Simulation summary

| crystal | space group | system | theory | remark | result |
|---|---|---|---|---|---|
| Ag8InGaSn2Sb4 | Fmm2 | - | DFT (LDA) | doubtful: it includes the strain energy of another functional's geometry | energy of mixing from Ag4InSnSb2 and Ag4GaSnSb2 in the Pmm2 structure 0.147 meV/atom |
| TeSe2 | - | Bi substituting for Te in a sheet, 1 in 12 | DFT-PBEsol | - | electron affinity 4.78 eV |
| CuScSSe(001) slab | C2/m, no. 12 | film 11.7 angstroms in thickness | hybrid DFT (HSE06) | - | ionization potential 5.47 eV |
| Zn₂MgS₂Se(010) slab | Imm2, no. 44 | film 11.8 angstroms in thickness | PET-OMat-S (machine-learned potential) | - | surface energy 0.42 J/m² |
| Ga₂SSe₂(010) slab | Cm, no. 8 | film 5.6 angstroms in thickness | optPBE-vdW | - | electron affinity 4.30 eV |
| ZnLa₂Ca | Immm, no. 71 | neutral La-on-Zn antisite defect, supercell size: 36 atoms | DFT-PBEsol | - | density of states within about 0.4 eV of the Fermi level 1.088 states/eV per atom |
| Cr₂Ag₂O₇ | C2/m, no. 12 | Nb substitutional on Cr, 1 in every 6 substituted | DFT (r2SCAN) | doubtful: the cells may be in different spin or electronic states, so their differences needn't come from the stated change | calculated widest gap near the Fermi level 0.999 eV; calculated gap between filled and empty levels 0.000 eV |
| GeBi₄S₇ | Cm, no. 8 | neutral Bi vacancy (site 4 of 4), 36-site supercell, all Δμ = 0 relative to the elemental phases | hybrid DFT (HSE06) | doubtful: it includes the strain energy of another functional's geometry | formation energy 1.16 eV |
| HfNi4Al3 | P4/mmm | neutral Al-on-Hf antisite, 32-atom cell | HISS | - | density of states within about 0.4 eV of the Fermi level 0.331 states/eV per atom |
| FeCo3Pd2 | P-3m1 | (10-10) surface, 4.5 Å film | hybrid DFT (HSE06) | - | calculated band gap 0.00 eV |
| Ga₃PdSr₂(11-20) slab | P-6m2, no. 187 | film 4.3 angstroms in thickness | DFT (r2SCAN) | - | surface energy 0.87 J/m² |
| ZnPt₄Ca₂Si₃ | P-4m2, no. 115 | Ag substitutional on Pt (site 2 of 3), 1 in every 16 substituted | hybrid DFT (HSE06) | doubtful: it includes the strain energy of another functional's geometry | substitution energy 1.83 eV |